- La(SO4)Cl (P21/c): r2SCAN S–O nearest-neighbor distance 1.46 angstrom, La–O nearest-neighbor distance 2.44 angstrom, La–Cl nearest-neighbor distance 2.94 angstrom
- Fr2KYI6 (Fm-3m): r²SCAN+rVV10 formation enthalpy -1.69 eV/atom